DFT results

The (104) surface of Sc3TiNi4 [P4/mmm] (no spin) was studied in r²SCAN, where its surface formation energy equals 1.5 J/m².

Within HSE06, KTbCdTe₃ [No. 63] is found to have a highest Γ-point phonon frequency without LO–TO splitting (HSE06) of 166 1/cm, a HSE06 differential Raman cross section per unit volume of the most intense peak above 50 cm⁻¹ of 776.2 10⁻⁹ per cm and steradian, a total Raman scattering efficiency above 50 cm⁻¹ (HSE06, LO modes excluded) of 1987.1 10⁻⁹ per cm and steradian, an area of the dominant Raman line normalised to that of the whole spectrum, from the HSE06 hybrid functional of 39 % and a position of the strongest Raman peak (HSE06) of 124 1/cm.

Within r2SCAN with independent particles and HSE06's gap, where absorption reaches 1 per μm, Na₂CaP₄O₁₂ [No. 125] (gap: HSE06, wavelength: 589, thickness: 500) (remark: 0.49 eV above the gap) is found to have an E(α = 1 μm⁻¹) of 8.01 eV.

Within r²SCAN, CeCo₉Ge₄ [No. 140] (remark: the magnetic order is undecided) is found to have a highest magnetic moment on any atom of 1.85 μB, a magnetic polarization J of 0.88 T, an absolute spin polarisation at the Fermi level of 3 % and a FM stabilisation energy against the most favourable competing order of 5 meV per magnetic atom.